{"compound": "missing O atom with 2 F atoms added, near the boundary of amorphous Al2O3 on amorphous In3GaZn2O8", "system": "at a depth of 2.6 Å in amorphous In3GaZn2O8 from interface 1", "method": "HISS", "remark": "one site in one model; shallow levels aren't counted", "stable defect charge from VBM to CBM of amorphous In3GaZn2O8 [e]": 0.00}